{"formula": "BaMg2AgAl", "sg": "I4mm", "xc": "vdW-DF", "remark": "doubtful: it relaxed to a cell whose proportions differ from the given one's by over 8%", "density of electronic states g(E) within roughly 0.2 eV on either side of the Fermi level [states/eV per atom]": 0.865}
{"formula": "BaMgHg2Al2", "sg": "P-3m1", "case": "same cell size and shape as BaMgAu2Al2", "xc": "r2SCAN-L", "density of electronic states g(E) within roughly 0.2 eV on either side of the Fermi level [states/eV per atom]": 0.424}
{"formula": "SrMg3Cu2", "sg": "P6/mmm", "case": "same cell size and shape as SrMg3Ag2", "xc": "rev-vdW-DF2", "density of electronic states g(E) within roughly 0.2 eV on either side of the Fermi level [states/eV per atom]": 0.521}
{"formula": "Sc2SeS", "sg": "R-3m", "xc": "HSE06", "density of electronic states g(E) within roughly 0.2 eV on either side of the Fermi level [states/eV per atom]": 0.376, "average band velocity magnitude at E_F [10⁵ m/s]": 4.860}
{"formula": "MgIrZn2", "sg": "I4/mmm", "xc": "HSE06", "density of electronic states g(E) within roughly 0.2 eV on either side of the Fermi level [states/eV per atom]": 0.294, "average band velocity magnitude at E_F [10⁵ m/s]": 8.038, "Hill-averaged shear modulus G_H [GPa]": 51.96, "VRH Young's modulus [GPa]": 137.5, "single-crystal elastic constant C11 [GPa]": 153.4, "single-crystal elastic constant C12 [GPa]": 120.5}
{"formula": "W2GeSi", "sg": "Fm-3m", "xc": "LDA", "density of electronic states g(E) within roughly 0.2 eV on either side of the Fermi level [states/eV per atom]": 1.066, "average band velocity magnitude at E_F [10⁵ m/s]": 4.344}
{"formula": "FeAgO4", "sg": "I-4", "case": "on the lattice of RuAgO4", "xc": "r²SCAN", "remark": "doubtful: it relaxed to a cell whose proportions differ from the given one's by over 8%", "density of electronic states g(E) within roughly 0.2 eV on either side of the Fermi level [states/eV per atom]": 0.475, "spin polarization near E_F [%]": 82.71, "largest single-site spin moment (m_max) [μB]": 1.019}
{"formula": "Heusler FeCo2Ge", "sg": "Fm-3m", "case": "+1.2% uniaxial strain along [110]", "xc": "r²SCAN", "density of electronic states g(E) within roughly 0.2 eV on either side of the Fermi level [states/eV per atom]": 0.154, "average band velocity magnitude at E_F [10⁵ m/s]": 9.836, "spin polarization near E_F [%]": 97.43, "largest single-site spin moment (m_max) [μB]": 3.145, "strain energy per atom [meV/atom]": 1.347, "axial stress under uniaxial loading (tensile positive) [GPa]": 3.201}